Computed values

1. Ge(111), with one F on each top Ge atom, etch step (*Ge)3GeF + H2O(g) → (*Ge)3Ge(OH) + HF(g) (H2O replacing F), 1.25 nm² cell: rev-vdW-DF2//r²SCAN+rVV10 (remark: r2SCAN+rVV10 missed its lab check on barriers) intrinsic activation energy (relative to the adsorbed reactant) 0.54 eV, energy of the transition state relative to the isolated reactants 0.08 eV, reverse barrier from the adsorbed products 0.34 eV, max_(i<j) (E_j − E_i) along the reaction path, including desorption 0.59 eV
2. unpassivated Cu(111) surface, reaction Et* + H* → C2H6 (ligand's removal by adsorbed hydrogen; following C2H6 → Et* + H*), surface supercell of 0.88 nm²: rev-vdW-DF2//r²SCAN+rVV10 (remark: not checked against measurements) barrier height 0.53 eV, reverse barrier from the adsorbed products 1.47 eV
3. α-cristobalite SiO2(101) surface with 4.9 single silanols/nm², etch step (*O)3SiF + HF(g) → (*O)2SiF2 + *OH (HF breaking the Si-O back bond; biaxially strained by -4%), in-plane cell area of 1.50 nm²: HSE06-D3(BJ)//r²SCAN+rVV10 with a ωB97M-V cluster correction (remark: r2SCAN+rVV10 missed its lab check on barriers) energy barrier from the adsorbed reactants to the transition state 1.73 eV, E(TS) − E(separated reactants) 1.09 eV, backward activation energy E_a,b 0.84 eV
4. unpassivated Rh(111) surface, reaction NMe2* → NMe* + CH3* (ligand's decomposition on a metal; following HNMe2 → NMe2* + H), surface supercell of 0.99 nm²: RPBE//r²SCAN+rVV10 (remark: not checked against measurements; its electronic state is in doubt; r2SCAN+rVV10's magnetism here may be an artefact) barrier height 1.57 eV, ΔE‡_rev 1.70 eV
5. hydroxylated wurtzite ZnO(10-10), with 3.0 terminal OH, 3.0 bridging OH and 3.0 H2O per nm², etch step *Zn + *OH + HF(g) + H2O(g) → *Zn-F + H2O(g) + H2O(g) (HF turning OH into H2O, with H2O as the proton's relay), in-plane cell area of 1.34 nm²: rev-vdW-DF2//r²SCAN+rVV10 (remark: not checked against measurements) energy barrier from the adsorbed reactants to the transition state 0.32 eV, E(TS) − E(separated reactants) -0.98 eV, reverse barrier from the adsorbed products 0.23 eV, ΔE_overall (maximum of later-state minus earlier-state energy, incl. desorption) 1.01 eV
6. otherwise clean GaSb(110), reaction Ga(C2H5)2* → GaC2H5* + H* + C2H4(g) (β-hydride elimination; the group's β H atom goes to a surface Ga atom that is three or more bonds from its site) at two bonded surface atoms (Ga-H and Sb-Ga(C2H5)2), 1.58 nm² cell: r²SCAN+rVV10 (remark: not checked against measurements) barrier height 1.35 eV, reverse barrier from the adsorbed products 0.49 eV, ΔE‡_overall, largest rise from any state to a subsequent one, desorption step included 1.49 eV
7. β-phase Si3N4(0001) with mixed surface termination, 6.0 NH2 plus 6.0 NH per nm², etch step (*N)SiF3 + HCl(g) + H2O(g) → *NH + H2O(g) + SiClF3(g) (HCl breaking the last Si-N back bond, with H2O as the proton's relay; once the site has reacted with 2 HF; the site also has a dative bond), cell area 1.50 nm²: r²SCAN+rVV10 (remark: this method missed its lab check on barriers; a higher saddle may lie on the way; other bonds change too; the reference surface relaxed to a lower form; the saddle covers only a later part of the step) intrinsic activation energy (relative to the adsorbed reactant) 1.35 eV, energy of the transition state relative to the isolated reactants -0.36 eV, max_(i<j) (E_j − E_i) along the reaction path, including desorption 1.71 eV
8. glassy TiSi2O6, reaction Ti-O + NH3 → Ti-NH2 + H-O of one molecule with one Ti-O bond, cleavage of one 1.82 Å bond chosen for a low-lying transition state, between an attacked Ti bonded to 6 O and a leaving O bonded to 1 Si and 1 Ti with a bond angle of 140°: rev-vdW-DF2 on r²SCAN+rVV10 geometries (remark: barely checked against measurements; a learned potential made the glass; other bonds change too; probably about 0.2 eV too low, to judge by coupled cluster on molecules; the search is unsure in glasses with a metal; includes the molecule's move from another atom, where it may react more easily; the attacked bond doesn't fully break) E_TS − E(lowest state of the molecule beside the bond) 1.14 eV
9. F-terminated diamond(100)-(2×1), one F per dimer atom, etch step (*C)2(*CF)CF + HF(g) → (*C)(*CF)CF2 + *CH (HF breaking the C-C back bond), in-plane cell area of 1.01 nm²: HSE06-D3(BJ)//r²SCAN+rVV10 with a ωB97M-V cluster correction (remark: r2SCAN+rVV10 missed its lab check on barriers) energy barrier from the adsorbed reactants to the transition state 7.44 eV, E(TS) − E(separated reactants) 7.38 eV, backward activation energy E_a,b 2.47 eV, overall energy barrier (largest rise from any state to a later one) 7.44 eV
10. Si(100)(2×1)-H, one H atop each dimer atom, etch step (*Si)Si(OH)3 + H2O(g) + H2O(g) → *SiH + H2O(g) + Si(OH)4(g) (H2O breaking the last Si-Si back bond, with a second H2O as the proton's relay; once the site has reacted with 2 H2O), cell area 1.18 nm²: r²SCAN+rVV10 (remark: this method missed its lab check on barriers; a higher saddle may lie on the way; the saddle may be that of another motion) intrinsic activation energy (relative to the adsorbed reactant) 1.13 eV, energy of the transition state relative to the isolated reactants 0.11 eV, reverse barrier from the adsorbed products 1.98 eV
11. otherwise bare β2(2×4)-reconstructed GaAs(001) surface, reaction AsH2C(CH3)3(g) + Cl* → AsHC(CH3)3* + HCl(g) (exchange with a surface group; the molecule's H atom bonds to the surface group's Cl atom, and the rest of the molecule stays on the surface) at a surface Ga atom at the trench's edge, H on an adjacent As, 2.55 nm² surface cell: ωB97M-V//r²SCAN+rVV10 (remark: not checked against measurements; a higher saddle may lie on the way; a lower path may exist; the barrier may be largely the molecule's release from another site) activation barrier from the adsorbed state 2.49 eV, apparent activation energy (TS relative to the separated reactants) 1.29 eV, reverse barrier from the adsorbed products 1.54 eV
12. hydroxylated (0001) slab of hexagonal La2O3 bearing 10.0 OH per square nanometer of surface, reaction O-Ta(NMe2)4* + H2O → O-Ta(NMe2)3(OH)* + HNMe2 (co-reactant's ligand exchange; following O-H* + Ta(NMe2)5 → O-Ta(NMe2)4* + HNMe2; the grafted Ta is bonded to one O of the surface), surface supercell of 1.20 nm²: r²SCAN+rVV10 (remark: this method missed its lab check on barriers; a higher saddle may lie on the way; the barrier may be largely the molecule's release from another site) activation barrier from the adsorbed state 0.83 eV, apparent activation energy (TS relative to the separated reactants) -0.05 eV, reverse barrier from the adsorbed products 0.98 eV
13. monolayer h-BN, reaction H2O → OH* + H* (dissociative adsorption), simulation cell of area 1.35 nm²: rev-vdW-DF2//r²SCAN+rVV10 (remark: r2SCAN+rVV10 missed its lab check on barriers) E_a (from the adsorbed state) 1.45 eV, ΔE‡ relative to separated reactants 1.32 eV, barrier ΔE‡ to the back reaction 0.26 eV, overall energy barrier (largest rise from any state to a subsequent one) 1.45 eV
14. otherwise H-covered InN(0001), reaction Ga(CH3)3(g) + NH2* → NH(Ga(CH3)2)* + CH4(g) (exchange with a surface group; the two bonds swap partners) at a surface In atom, H on three top atoms in four, a neighbouring In bears H, 1.30 nm² cell: r²SCAN+rVV10 (remark: not checked against measurements; other bonds change too; the surface rearranged as it relaxed) energy barrier measured from the start of the path 2.03 eV, apparent activation energy (TS relative to the separated reactants) 0.43 eV, reverse barrier from the adsorbed products 1.33 eV
15. clean InSb (110) facet, reaction Al(CH3)3(g) → Al(CH3)2* + CH3* (dissociative adsorption; Al(CH3)2 goes to the Sb atom and CH3 to the In atom) at two bonded surface atoms (bare In and bare Sb), surface supercell of 1.80 nm²: ωB97M-V//r²SCAN+rVV10 (remark: r2SCAN+rVV10 missed its lab check on barriers) activation barrier from the adsorbed state 0.33 eV, apparent activation energy (TS relative to the separated reactants) -0.48 eV, ΔE‡_rev 0.41 eV, overall energy barrier (largest rise from any state to a later one) 0.33 eV
16. glassy As2Se3, reaction As-Se + NH3 → As-NH2 + H-Se of one molecule with one As-Se bond, reaction at the bond whose TS lies lowest of those examined: r²SCAN+rVV10 (remark: barely checked against measurements; a learned potential made the glass; probably about 0.2 eV too low, to judge by coupled cluster on molecules) E_TS − E(lowest state of the molecule beside the bond) 0.99 eV
17. amorphous Ga2O3, reaction Ga-O + H2 → Ga-H + H-O of one molecule with one Ga-O bond, at the bond with the lowest transition state found: PBE0-D3(BJ) on r²SCAN+rVV10 geometries (remark: barely checked against measurements; a learned potential made the glass; probably about 0.2 eV too low, to judge by coupled cluster on molecules; the search is unsure in glasses with a metal; reducing the cations instead may be far more favourable) E_TS − E(lowest state of the molecule beside the bond) 0.24 eV
18. clean AlN(11-20), reaction B(C2H5)3(g) → B(C2H5)2* + C2H5* (dissociative adsorption; B(C2H5)2 goes to the N atom and C2H5 to the Al atom) at two bonded surface atoms (bare Al and bare N), 1.07 nm² cell: HSE06-D3(BJ)//r²SCAN+rVV10 (remark: r2SCAN+rVV10 missed its lab check on barriers) E_a (from the adsorbed state) 0.58 eV, ΔE‡ relative to separated reactants -1.92 eV, barrier ΔE‡ to the back reaction 0.43 eV
19. OH-terminated anatase TiO2(001) with 4.7 terminal OH groups per nm², reaction O-H* + O-Ti(NEtMe)3* → (O)2Ti(NEtMe)2* + HNEtMe (later ligand exchange; following O-H* + Ti(NEtMe)4 → O-Ti(NEtMe)3* + HNEtMe; the grafted Ti is bonded to one O of the surface), surface supercell of 1.28 nm²: r²SCAN+rVV10 (remark: this method missed its lab check on barriers; may be largely strain; the forward barrier counts from a state in which a bond has already changed; the starting surface has a lower form) activation barrier relative to an intermediate 0.13 eV, activation energy of the reverse reaction starting from an intermediate 0.32 eV, ΔE‡_overall, largest rise from any state to a subsequent one, desorption step included 0.32 eV
20. hydroxylated (001) surface of monoclinic ZrO2, with bridging OH at 7.5 nm⁻², etch step *Zr + *OH + HF(g) + NH3(g) → *Zr-F + H2O(g) + NH3(g) (HF turning OH into H2O, with NH3 as the proton's relay), in-plane cell area of 1.07 nm²: RPBE//r²SCAN+rVV10 (remark: not checked against measurements; a higher saddle may lie on the way; a lower path may exist; the saddle covers only a later part of the step) activation energy E_a referenced to the path's starting point 0.30 eV, E(TS) − E(separated reactants) -0.62 eV
21. otherwise clean GaP(110), reaction In(CH3)2* → InCH3* + CH3* (decomposition of an adsorbed fragment; the group's CH3 moves to a surface Ga atom that is three or more bonds from its site, and its In atom bonds to a surface Ga atom that is three or more bonds from its site) at two bonded surface atoms (Ga-CH3 and P-In(CH3)2), 1.25 nm² cell: RPBE//r²SCAN+rVV10 (remark: r2SCAN+rVV10 missed its lab check on barriers) barrier height 0.55 eV, ΔE‡_rev 0.28 eV
22. hydroxylated α-Al2O3(0001) slab carrying 15.3 bridging OH groups per square nanometre, reaction O-H* + In(NMe2)3 → O-In(NMe2)2* + HNMe2 (first ligand exchange), simulation cell of area 1.37 nm²: rev-vdW-DF2//r²SCAN+rVV10 (remark: r2SCAN+rVV10 missed its lab check on barriers; a barrierless path may exist) E_a (from the adsorbed state) 0.49 eV, ΔE‡ relative to separated reactants -1.75 eV, reverse barrier from the adsorbed products 0.65 eV, effective activation barrier E_eff (maximum height of any state above any preceding state, desorption included) 0.91 eV
23. otherwise H-covered 3C-SiC(001)-2×1, reaction H(g) + Cl* → HCl(g) (abstraction by a radical) at a surface Si atom, a neighbouring Si bears H, 1.52 nm² cell: HSE06-D3(BJ)//r²SCAN+rVV10 (remark: r2SCAN+rVV10 missed its lab check on barriers) activation barrier from the adsorbed state 0.53 eV, apparent activation energy (TS relative to the separated reactants) 0.49 eV, reverse barrier from the adsorbed products 0.57 eV, ΔE‡_overall, largest rise from any state to a subsequent one, desorption step included 0.53 eV
24. clean InP(110) surface, etch step (*Br)(*P)InBr2 → the surface without it + InBr3(g) (InBr3 leaving; once the site has reacted with 3 Br2), cell area 1.47 nm²: ωB97M-V//r²SCAN+rVV10 (remark: not checked against measurements; it's only for a move to another site; the saddle may be that of another motion) activation energy barrier 0.55 eV, activation energy of the reverse reaction, measured from an intermediate 1.31 eV, max_(i<j) (E_j − E_i) along the reaction path, including desorption 2.31 eV